Calculated properties

DFT-PBEsol gives barium strontium copper silicide (BaSrCu$_{2}$Si$_{2}$) (P$\bar{3}$m1, No. 164) a lowest zone-center optical phonon frequency (negative if imaginary) of 70.33 1/cm, an ab-plane electron-phonon resistivity at 300 K of 18.96 μΩ·cm, a phonon-limited resistivity along the c axis at 300 K of 181.3 μΩ·cm, an electron-phonon coupling parameter of 0.463 and an electron mean free path at 300 K of 4.872 nm.

rVV10 gives Re$_{3}$S$_{6}$Te$_{2}$W (P3m1, No. 156) an atomic volume of 20.5 Å³/atom.